formula, symmetry, functional, average spacing between neighboring layers [Å]
HfTaSe4, P2/m, PBE+D3(BJ), 6.079
TaMoS4, Pm, PBE+D3(BJ), 5.868
hafnium zirconium tantalum selenide HfZrTaSe6, Cm, PBE+D3(BJ), 6.073
WMoS2Se2, Cm, PBE+D3(BJ), 6.207
BrC2IY2, Cm, PBE+D3(BJ), 10.10
BiIn2SbTe6, Cm, PBE+D3(BJ), 9.839
silver gallium bromide AgGaBr4, C2/m, PBE+D3(BJ), 6.082
ordered Ge0.5Si0.5P, Cm, PBE+D3(BJ), 6.184
GaIn3SSe3, Cm, PBE+D3(BJ), 8.148
ordered GaTe0.5Se0.5, Cm, r2SCAN+D3(BJ), 7.337
BiSbTe3, P2/m, r2SCAN+D3(BJ), 10.41
ordered Sn0.5Ge0.5Se2, P2/m, PBE+D3(BJ), 5.931